crystal & case & functional & remark & C_Q(¹⁷O) [MHz] \\
\hline
low-density amorphous InGaZnO$_4$ (5.24 g/cm³) & O atom (bonded to 1 In, 1 Ga and 1 Zn at 1.81 to 2.09 Å), defect-free, quenched sample 7 & LAK on r2SCAN geometries & such values missed their lab check; a learned potential made the glass & 4.61 \\